SrGe₂S₃ (P3̄m1, #164) / HSE / CBM effective mass 0.26 m0
magnesium mercury zinc telluride Mg₂HgZn₃Te₆ (P3m1, #156) / HSE / CBM effective mass 0.12 m0
ZnAlSiN₃ (P2₁, #4) / GGA-PBEsol / CBM effective mass 0.33 m0
silver bismuth fluoride AgBiF₄ (P4/mmm, #123) / PBEsol+D3(BJ) / CBM effective mass 0.46 m0